Calculated properties

Task: estimate the r2SCAN-D4/SMD//B3LYP-D4 result for the reaction of H2O with SiHF(OH)2 in water to give SiF(OH)3 and H2 (1 M undissociated species in pure water, implicit solvent only) (remark: checked against only a few measurements).
Answer: ΔG of reaction (25 °C) -94.3 kJ/mol

Task: estimate the PBEsol result for BaTiO3 perovskite ((001) film at +1% biaxial strain, space group Amm2, pseudocubic axes a ≤ b, single domain at 0 K and fixed strain) (remark: the same calculation in r2SCAN+rVV10 missed its lab check; a very soft mode makes the permittivity uncertain normal to the film; functionals disagree over twofold along one direction; the cell is polar, so this may be a frozen ferroelectric's response).
Answer: average static dielectric constant 340, static relative permittivity along the film normal 950, a-axis static dielectric constant 36.6, static dielectric constant along b 36.6 and c-axis static κ 950

Q: What does rev-vdW-DF2 give for O in place of one Al atom 4.4 Å below the Al/Ir-terminated IrAl(110) surface (O relaxes off the site) (remark: this method missed its lab check on pure metals; a whole plane shifted sideways, so it may depend on the slab's size)?
A: The formation energy of substitutional O on the Al site relative to H2O(g) − H2(g) and Al(s) is 5.65 eV.

Task: estimate the r2SCAN+rVV10 result for wurtzite-type Al0.75Sc0.25N substituted with beryllium on 18.8% of the cation sites and compensating nitrogen vacancies on 6.25% of the nitrogen sites (fully relaxed, single Al27Sc12Be9N45 SQS).
Answer: longitudinal wave velocity along the c axis at constant electric displacement 8.58 km s⁻¹